Computed values

Within DFT-PBE, wurtzite zinc monoselenide [P6₃mc, No. 186] ([0001] axis strained uniaxially by +1%) is found to have a computed band gap of 1.2 eV. In the lab, unstrained ZnSe (wurtzite, P63mc) shows a band gap of 2.83 eV (300 K).
zincblende aluminium nitride was studied in DFT (LDA), where its computed band gap equals 3.3 eV. Experimentally, it has a band gap of 5.34 eV (zinc blende, indirect).
Pt3SSe5 [R3] (+1.5% biaxial strain in the (0001) plane) was studied in DFT-PBE, where its computed band gap equals 0.0 eV.
Within DFT (r2SCAN), ordered AlAs₀.₅Sb₀.₅ [P4/mmm, No. 123] (at 2 GPa) is found to have a computed band gap of 0.0 eV.